Calculated properties

formula  symmetry  functional  lattice parameter along the a axis [Å]  lattice parameter c [Å]
Re3As2S3  P-62m  PBEsol  6.942  3.027
InGa4AlP6  P3m1  r2SCAN  3.891  19.31